First-principles data

compound	symmetry	system	functional	remark	result
Mg2PCl	P3m1, trigonal	neutral Mg vacancy (4-fold site), supercell size: 36 atoms	GGA-PBE	doubtful	total spin moment per cell 0.214 μ_B; maximum spin magnetic moment on a single atom 0.025 μ_B
Li2TaNbO6	R3, rhombohedral	neutral Li antisite on the Nb site, supercell size: 40 atoms	PW91	-	total spin moment per cell 4 μ_B; maximum spin magnetic moment on a single atom 0.519 μ_B
Al7P2As5	R3m, rhombohedral	Ge substituting for As (site 4 of 5), 1/15 substitution	r2SCAN+rVV10	doubtful: the moment doesn't fit the electron count, so bands are partly filled on this k-mesh	total spin moment per cell 0.556 μ_B; maximum spin magnetic moment on a single atom 0.069 μ_B
In2TeSe	P63mc, hexagonal	Cd substituting for In (next to 1 In and 3 Se), 1/16 substitution	HSEsol	doubtful	total spin moment per cell 0.500 μ_B; maximum spin magnetic moment on a single atom 0.066 μ_B
Al2S3	R-3c	neutral S-on-Al antisite, 30-atom cell	revPBE	-	total spin moment per cell 1 μ_B; maximum spin magnetic moment on a single atom 0.350 μ_B
WMoS2Se2	P3m1, trigonal	P substituting for S (site 1 of 4), 1/12 substitution	PBE+D3(BJ)	doubtful	total spin moment per cell 0.209 μ_B; maximum spin magnetic moment on a single atom 0.041 μ_B
In2Ga2STe3	P3m1, trigonal	Zn substituting for In (next to 1 In and 3 Te), 1/8 substitution	r2SCAN+D3(BJ)	doubtful: the moment doesn't fit the electron count, so bands are partly filled on this k-mesh	total spin moment per cell 0.757 μ_B; maximum spin magnetic moment on a single atom 0.054 μ_B
PbSi4C5	R3m, rhombohedral	B substituting for C (site 3 of 5), 1/15 substitution	revTPSS	doubtful	total spin moment per cell 0.026 μ_B; maximum spin magnetic moment on a single atom 0.005 μ_B
rock-salt RbBr	Fm-3m	neutral Rb interstitial, 32-atom cell	HSE	doubtful	total spin moment per cell 0.988 μ_B
Cs3CuO	P63/mmc, hexagonal	N substituting for O, 1/6 substitution	HSE	doubtful	total spin moment per cell 1 μ_B
InAl2N3	P3m1, trigonal	Cd substituting for Al (site 2 of 4), 1/12 substitution	LDA	-	total spin moment per cell 0.986 μ_B; maximum spin magnetic moment on a single atom 0.446 μ_B
CdZn5O6	P3m1, trigonal	Ag substituting for Zn (site 2 of 5), 1/20 substitution	HSE	doubtful	total spin moment per cell 1 μ_B
Si2GeO6	C2, monoclinic	neutral Ge vacancy, supercell size: 36 atoms	GGA-PBEsol	-	total spin moment per cell 4 μ_B
HfTi3O8	Cmmm, orthorhombic	neutral O vacancy (site 1 of 3), supercell size: 24 atoms	GGA-PBEsol	doubtful: the moment doesn't fit the electron count, so bands are partly filled on this k-mesh	total spin moment per cell 1.626 μ_B; maximum spin magnetic moment on a single atom 0.294 μ_B
B3 AlP	-	neutral Al vacancy, supercell size: 54 atoms	GGA-PBE	doubtful: the moment doesn't fit the electron count, so bands are partly filled on this k-mesh	total spin moment per cell 1.25 μ_B; maximum spin magnetic moment on a single atom 0.098 μ_B
beta-Si3N4	P63/m, hexagonal	S substituting for N (site 2 of 2), 1/16 substitution	LAK	-	total spin moment per cell 1 μ_B; maximum spin magnetic moment on a single atom 0.101 μ_B
IrO2	P42/mnm	Cr substituting for Ir, 1 in 8	HSE	doubtful: the run may have ended in a false, metastable or unconverged electronic or spin state	total spin moment per cell 0.930 μ_B; maximum spin magnetic moment on a single atom 0.757 μ_B
LiYSe2	R-3m, rhombohedral	Zr substituting for Y, 25% Zr-doped	GGA-PBEsol	doubtful	total spin moment per cell 0.187 μ_B; maximum spin magnetic moment on a single atom 0.065 μ_B
Mg2ZnO3	P-3m1, trigonal	Cu substituting for Mg (site 3 of 3), 1/16 substitution	r2SCAN+D4	-	total spin moment per cell 1 μ_B; maximum spin magnetic moment on a single atom 0.620 μ_B
AgZn2InSe4	P1	Sn substituting for In, 1 in 4	PBEsol+U	doubtful	total spin moment per cell 0.499 μ_B; maximum spin magnetic moment on a single atom 0.085 μ_B
NaAlSTe	Pmm2, orthorhombic	Bi substituting for Te, 1/8 substitution	GGA-PBEsol	doubtful	total spin moment per cell 0.406 μ_B; maximum spin magnetic moment on a single atom 0.120 μ_B
hexagonal CsMgCl3	P63/mmc, hexagonal	neutral Cs vacancy, supercell size: 30 atoms	r²SCAN	doubtful: the moment doesn't fit the electron count, so bands are partly filled on this k-mesh	total spin moment per cell 0.813 μ_B; maximum spin magnetic moment on a single atom 0.046 μ_B
ZrSiC2	P3m1	Ga substituting for Si (site 1 of 3), 16.7% Ga	LDA	doubtful	total spin moment per cell 0.000 μ_B; maximum spin magnetic moment on a single atom 0.000 μ_B
Ge9Si	Cm, monoclinic	neutral Ge vacancy (site 4 of 9), supercell size: 30 atoms	optB88-vdW	doubtful	total spin moment per cell 0.227 μ_B; maximum spin magnetic moment on a single atom 0.030 μ_B
InGa3Te2S2	P3m1	As substituting for Te (site 2 of 2), 1 in 8	PBE+D3(BJ)	doubtful	total spin moment per cell 0.331 μ_B; maximum spin magnetic moment on a single atom 0.021 μ_B
HfZrTi2S8	P3m1, trigonal	neutral H interstitial, supercell size: 36 atoms	GGA-PBE	doubtful	total spin moment per cell 0.000 μ_B; maximum spin magnetic moment on a single atom 0.000 μ_B
AlGaCl6	-	Hg substituting for Ga in a sheet, 1/4 substitution	GGA-PBEsol	-	total spin moment per cell 1 μ_B; maximum spin magnetic moment on a single atom 0.115 μ_B
MgGa2GeN4	I-4, tetragonal	neutral Mg antisite on the Ge site, supercell size: 32 atoms	GGA-PBEsol	doubtful: the moment doesn't fit the electron count, so bands are partly filled on this k-mesh	total spin moment per cell 1.315 μ_B; maximum spin magnetic moment on a single atom 0.178 μ_B
lithium niobate-type TiFeO3	-	Ge substituting for Fe, 1/8 substitution	LAK	-	total spin moment per cell 4 μ_B; maximum spin magnetic moment on a single atom 3.719 μ_B
YLuCl6	P-6	neutral Cl vacancy (next to 8 Cl, 2 Lu and 1 Y), 24-atom cell	r²SCAN	-	total spin moment per cell 1 μ_B; maximum spin magnetic moment on a single atom 0.201 μ_B
Co4GeSi3	R3, rhombohedral	neutral Co antisite on the Ge site, supercell size: 32 atoms	GGA-PBEsol	doubtful: the moment doesn't fit the electron count, so bands are partly filled on this k-mesh	total spin moment per cell 5.109 μ_B; maximum spin magnetic moment on a single atom 1.863 μ_B
TiO2	P3121, trigonal	P substituting for O, 1/18 substitution	r²SCAN	-	total spin moment per cell 1 μ_B; maximum spin magnetic moment on a single atom 0.409 μ_B